r2SCAN+rVV10 gives La/Sc co-substituted Sr5Ti4O13 (Ruddlesden-Popper phase, 2 La replacing Sr and 2 Sc replacing Ti in 2 f.u.) (lowest-energy config. found, stress = 0, SG P-1) (remark: not checked against measurements) an average distance from Sr to its bonded neighbors of 2.696 Å, a minimum first-shell bond length R_min of Sr of 2.464 Å, a CN_eff(Sr) of 9.5, a maximum displacement of strontium atoms from their ideal sites of 0.11 Å, an average distance from La to its bonded neighbors of 2.598 Å and a minimum first-shell bond length R_min of La of 2.424 Å. r2SCAN+rVV10 predicts that perovskite-phase SrHfO3 with Cd occupying 1 of the Sr sites in 8 formula units (P-4m2, stress-free) (remark: not checked against measurements) has an average distance from Sr to its bonded neighbors of 2.682 Å, a minimum first-shell bond length R_min of Sr of 2.469 Å, a CN_eff(Sr) of 8.3, a maximum displacement of strontium atoms from their ideal sites of 0.15 Å, an average distance from Cd to its bonded neighbors of 2.308 Å and a minimum first-shell bond length R_min of Cd of 2.301 Å. r2SCAN+rVV10 predicts that perovskite-type SrTiO3 in which calcium replaces 1 of the strontium atoms and hafnium replaces 1 of the titanium atoms in 8 formula units (single quasirandom supercell with P1 symmetry at zero stress) (remark: not checked against measurements) has an average distance from Sr to its bonded neighbors of 2.713 Å, a minimum first-shell bond length R_min of Sr of 2.519 Å, a CN_eff(Sr) of 10.6, a maximum displacement of strontium atoms from their ideal sites of 0.11 Å, an average distance from Ca to its bonded neighbors of 2.612 Å and a minimum first-shell bond length R_min of Ca of 2.411 Å. r2SCAN+rVV10 predicts that perovskite SrZrO3 with 1 La for Sr and 1 N for O in 8 formula units (lowest arrangement found, stress-free, space group Pm) (remark: not checked against measurements) has an average distance from Sr to its bonded neighbors of 2.669 Å, a minimum first-shell bond length R_min of Sr of 2.479 Å, a CN_eff(Sr) of 7.7, a maximum displacement of strontium atoms from their ideal sites of 0.24 Å, an average distance from La to its bonded neighbors of 2.577 Å and a minimum first-shell bond length R_min of La of 2.361 Å. r2SCAN+rVV10 gives perovskite SrTiO3 with 6 Ba for Sr and 6 Hf for Ti in 8 formula units (one quasi-random cell, stress-free, space group Cm) (remark: not checked against measurements) an average distance from Sr to its bonded neighbors of 2.834 Å, a minimum first-shell bond length R_min of Sr of 2.677 Å, a CN_eff(Sr) of 11.2, a maximum displacement of strontium atoms from their ideal sites of 0.11 Å, an average distance from Ba to its bonded neighbors of 2.896 Å and a minimum first-shell bond length R_min of Ba of 2.743 Å. r2SCAN+rVV10 gives perovskite-type CaTiO3 in which strontium replaces 2 of the calcium atoms and hafnium replaces 2 of the titanium atoms in 8 formula units (one special quasirandom structure, stress-free, monoclinic Cc) (remark: not checked against measurements) an average distance from Sr to its bonded neighbors of 2.664 Å, a minimum first-shell bond length R_min of Sr of 2.545 Å, a CN_eff(Sr) of 9.7, a maximum displacement of strontium atoms from their ideal sites of 0.20 Å, an average distance from Ca to its bonded neighbors of 2.477 Å and a minimum first-shell bond length R_min of Ca of 2.310 Å.